Computed values

With r2SCAN + transition-state theory with r2SCAN vibrations, we obtain for a vacant aluminum site (Va_Al) in Al3Ni (space group Pnma, no. 62) (remark: this method missed its lab check on diffusion in compounds) a log10 of the defect's own diffusion coefficient in cm²/s at 300 °C (along b) of -7.2.
Calculations on V_Ni–V_Si complex in NiSi (nickel monosilicide) (space group Pnma, no. 62) with r2SCAN + transition-state theory with r2SCAN vibrations (remark: this method missed its lab check on diffusion in compounds) yield a log10 of the defect's own diffusion coefficient in cm²/s at 300 °C (along a) of -10.8.
With PBEsol + transition-state theory with r2SCAN vibrations, we obtain for the Nb vacancy on Al-terminated D022 Al3Nb(110) (bulk-truncated surface, most stable termination) (remark: the same calculation in r2SCAN missed its lab check on pure metals' adatoms; a lower path may exist; an unusually large prefactor, for which the harmonic approximation is untested) a log10 of the defect's own diffusion coefficient in cm²/s at 300 °C (across [-110]) of -39.5, a log10 of the surface mass-transport diffusivity δD in cm³/s at 100 °C (across [-110], stoichiometric crystal) of -95.6, a log10 of the surface mass-transport diffusivity δD in cm³/s at 300 °C (across [-110], stoichiometric crystal) of -63.8 and a log10 of the surface mass-transport diffusivity δD in cm³/s at 400 °C (across [-110], stoichiometric crystal) of -55.0.
Calculations on the Al vacancy on Al/Au-terminated fluorite AuAl2(110) (ideal cut) with r2SCAN + transition-state theory with r2SCAN vibrations (remark: this method missed its lab check on pure metals' adatoms; this ideal face wouldn't be stable in equilibrium) yield a log10 of the defect's own diffusion coefficient in cm²/s at 300 °C (along [-110]) of -6.3, a log10 of the surface mass-transport diffusivity δD in cm³/s at 100 °C (along [-110], stoichiometric crystal) of -25.6, a log10 of the surface mass-transport diffusivity δD in cm³/s at 300 °C (along [-110], stoichiometric crystal) of -20.4 and a log10 of the surface mass-transport diffusivity δD in cm³/s at 400 °C (along [-110], stoichiometric crystal) of -18.9.
Calculations on the Pd adatom on the Pd/Si-terminated (10-10) surface of Fe2P-type Pd2Si (bulk-truncated surface, most stable termination) with RPBE + transition-state theory with r2SCAN vibrations (remark: the same calculation in r2SCAN missed its lab check on pure metals' adatoms; the vibrations may not be converged with the k-points; the crystal distorts easily, so it may depend on the cell; may be far off, as the crystal is nearly unstable) yield a log10 of the defect's own diffusion coefficient in cm²/s at 300 °C (along [001]) of -9.8, a log10 of the surface mass-transport diffusivity δD in cm³/s at 100 °C (along [001], stoichiometric crystal) of -22.9, a log10 of the surface mass-transport diffusivity δD in cm³/s at 300 °C (along [001], stoichiometric crystal) of -19.0 and a log10 of the surface mass-transport diffusivity δD in cm³/s at 400 °C (along [001], stoichiometric crystal) of -17.8.
With PBEsol + transition-state theory with r2SCAN vibrations, we obtain for an iridium self-interstitial (Ir_i) in IrSi (iridium monosilicide) (space group Pnma, no. 62) (remark: the same calculation in r2SCAN missed its lab check on diffusion in compounds; the perfect crystal would probably distort at 0 K; a lower path may exist; the crystal distorts easily, so it may depend on the cell) a log10 of the defect's own diffusion coefficient in cm²/s at 300 °C (along c) of -20.1.
Calculations on an adsorbed Si atom on Si-terminated ZrSi(010) (CrB structure) (bulk-truncated surface, most stable termination) with r2SCAN + transition-state theory with r2SCAN vibrations (remark: this method missed its lab check on pure metals' adatoms) yield a log10 of the defect's own diffusion coefficient in cm²/s at 300 °C (across [001]) of -10.8, a log10 of the surface mass-transport diffusivity δD in cm³/s at 100 °C (across [001], stoichiometric crystal) of -30.8, a log10 of the surface mass-transport diffusivity δD in cm³/s at 300 °C (across [001], stoichiometric crystal) of -23.4 and a log10 of the surface mass-transport diffusivity δD in cm³/s at 400 °C (across [001], stoichiometric crystal) of -21.4.
With PBEsol + transition-state theory with r2SCAN vibrations, we obtain for complex of one Si atom on an Ni site and one Ni vacancy in Ni2Si (dinickel silicide) (space group Pnma, no. 62) (remark: the same calculation in r2SCAN missed its lab check on diffusion in compounds) a log10 of the defect's own diffusion coefficient in cm²/s at 300 °C (along c) of -14.9.